DFT results

Ga-Zn-O in the amorphous phase (Ga:Zn at. ratio 1:5), O atom (bonded to 1 Ga and 3 Zn; 3.21 Å from the defect) at interstitial H (charge -1; as a hydroxyl; nearest metals Zn at 2.5 Å, Zn at 2.6 Å, Zn at 2.7 Å, Zn at 2.8 Å and Zn at 2.9 Å) by HSE06 on r2SCAN geometries (remark: such values missed their lab check; a learned potential made the glass; metals trap two of the electrons, and in HSE06 such forms are almost never as stable as charge +1; includes a lasting rearrangement of the glass) → oxygen-17 quadrupolar coupling C_Q -2.10 MHz
In-Zn-O in the amorphous phase (In:Zn at. ratio 1:1), O atom (of a hydroxyl; neighbours In at 2.17 Å (which has 5 O), Zn at 2.18 Å (5 O), In at 2.36 Å (5 O); H at 0.985 Å; 0.98 Å from the defect) at interstitial H (charge -1; as a hydroxyl; nearest metals Zn at 2.5 Å, Zn at 2.5 Å, In at 2.6 Å, In at 2.9 Å and In at 3.1 Å) by DFT-r2SCAN (remark: such values missed their lab check; a learned potential made the glass; it may ionize in a larger cell; metals trap two of the electrons, and in HSE06 such forms are almost never as stable as charge +1; includes a lasting rearrangement of the glass) → oxygen-17 quadrupolar coupling C_Q -4.89 MHz, electric field gradient asymmetry parameter 0.36
amorphous In-Ga-Zn oxide (In:Ga:Zn = 3:2:1), O atom (bonded to 1 In, 2 Ga and 1 Zn; 2.46 Å from the defect) at an O vacancy holding one H (charge -1; as H on metal; the missing O was bonded to 2 In, 1 Ga and 1 Zn; nearest metals Zn at 1.8 Å, Ga at 2.0 Å, In at 2.2 Å, In at 2.6 Å and In at 3.3 Å) by DFT-r2SCAN (remark: such values missed their lab check; a learned potential made the glass; it may ionize in a larger cell; metals trap two of the electrons, and in HSE06 such forms are almost never as stable as charge +1; includes a lasting rearrangement of the glass) → oxygen-17 quadrupolar coupling C_Q 3.16 MHz, electric field gradient asymmetry parameter 0.53
Ga-Zn-O in the amorphous phase (Ga:Zn at. ratio 2:1), O atom (bonded to 2 Ga and 1 Zn; 3.07 Å from the defect) (the lower in coupling of 2 such) at an O vacancy (charge +2; the missing O was bonded to 2 Ga and 1 Zn; nearest metals Ga at 2.3 Å, Zn at 2.3 Å, Ga at 2.4 Å, Ga at 3.1 Å and Ga at 3.4 Å) by LAK on r2SCAN geometries (remark: such values missed their lab check; a learned potential made the glass) → oxygen-17 quadrupolar coupling C_Q 4.05 MHz
Ga-Zn-O in the amorphous phase (Ga:Zn at. ratio 5:1), O atom (bonded to 3 Ga; to 3 Ga and 1 Zn without the defect; 3.82 Å from the defect) at interstitial H (charge +1; as a hydroxyl; nearest metals Ga at 2.3 Å, Zn at 2.4 Å, Zn at 2.8 Å, Ga at 3.0 Å and Ga at 3.3 Å) by DFT-r2SCAN (remark: such values missed their lab check; a learned potential made the glass) → oxygen-17 quadrupolar coupling C_Q 4.50 MHz, electric field gradient asymmetry parameter 0.13
amorphous Ga-Zn oxide (Ga:Zn = 1:2), O atom (bonded to 1 Ga and 3 Zn at 1.89 to 2.11 Å), defect-free, quenched sample 6 by LAK on r2SCAN geometries (remark: such values missed their lab check; a learned potential made the glass) → oxygen-17 quadrupolar coupling C_Q -2.16 MHz
amorphous In-Ga-Zn oxide (In:Ga:Zn = 1:2:1), O atom (bonded to 1 In and 2 Ga; 2.96 Å from the defect) at interstitial H (charge -1; as a hydroxyl; nearest metals In at 2.6 Å, In at 2.6 Å, Ga at 2.7 Å, Ga at 2.8 Å and Ga at 3.0 Å) by DFT-r2SCAN (remark: such values missed their lab check; a learned potential made the glass; metals trap two of the electrons, and in HSE06 such forms are almost never as stable as charge +1; includes a lasting rearrangement of the glass) → oxygen-17 quadrupolar coupling C_Q 4.32 MHz, electric field gradient asymmetry parameter 0.59
amorphous In-Zn oxide (In:Zn = 2:1), O atom (bonded to 1 In and 2 Zn at 1.88 to 2.05 Å), defect-free, quenched sample 8 by r2SCAN with semicore states (remark: such values missed their lab check; a learned potential made the glass) → oxygen-17 quadrupolar coupling C_Q 4.70 MHz